First-principles data

Crystal & Space group & System & Method & Electron work function [eV] \\
\hline
Nb3VN4 & P3m1 & (11-20) surface, 4.7 Å film & DFT-PBEsol & 3.59 \\